Calculated properties

| crystal | symmetry | case | method | remark | result | expt. |
|---|---|---|---|---|---|---|
| MoGeSi | Pnma | +2.4% biaxial strain in the (001) plane, other dimensions held | PBEsol | - | mean nearest-neighbour (NN) spacing 2.566 Å; shortest bond length from Ge to its first coordination sphere 2.533 Å; first-shell Ge bond distance (max.) 3.028 Å | - |
| rhodochrosite (manganese carbonate) | R-3c | (0001)-plane biaxial strain: -3% | PBE+U | - | max. atomic spin moment m<sub>s</sub> 4.671 Bohr magnetons | unstrained MnCO3 (calcite, R-3c): ordered moment 5 μB (for Mn) |
| ordered Ta<sub>0.25</sub>Nb<sub>0.75</sub>N | P-6m2 | +0.8% uniaxial strain parallel to [11-20] | PBE | - | c-axis length 11.15 Å; density 9.939 g/cm^3; mean nearest-neighbour (NN) spacing 2.209 Å; shortest bond length from Nb to its first coordination sphere 2.208 Å; first-shell Nb bond distance (max.) 2.228 Å; mean transverse normal strain -0.195 % | - |
| BaPbZrSnO<sub>6</sub> | P4mm | at 5 GPa | PBEsol | doubtful | hole effective mass (harmonic mean over directions) 1.719 m_0 | - |